Computed values

cubic zinc indium sulfide (space group Fd-3m); r2SCAN+rVV10; lowest zone-center optical phonon frequency: 52 cm^-1; maximum zone-center phonon frequency with LO-TO splitting: 363 cm^-1
magnesium hexafluorosilicate (MgSiF6) (space group R-3); r2SCAN+rVV10; lowest zone-center optical phonon frequency: 133 cm^-1; maximum zone-center phonon frequency with LO-TO splitting: 870 cm^-1
rubidium hexafluoroplumbate (Rb2PbF6) (space group P-3m1); r2SCAN+rVV10; lowest zone-center optical phonon frequency: 53 cm^-1; maximum zone-center phonon frequency with LO-TO splitting: 525 cm^-1
RhBiSe (space group P213); r2SCAN+rVV10; lowest zone-center optical phonon frequency: 80 cm^-1; highest vibrational frequency: 233 cm^-1